Simulation summary

Q: What does r²SCAN give for Mg2ThN2 in P-3m1?
A: The shear modulus μ is 93 GPa and the elastic modulus (E) is 227 GPa.

Q: What does r²SCAN give for La3CuGeS7 in P63?
A: The shear modulus μ is 34 GPa and the elastic modulus (E) is 86 GPa.

Q: What does r²SCAN give for MgTiW3N6 in P6322?
A: The shear modulus μ is 202 GPa and the elastic modulus (E) is 490 GPa.

Q: What does r²SCAN give for ScAl3SiC4 in P3m1?
A: The shear modulus μ is 149 GPa and the elastic modulus (E) is 351 GPa.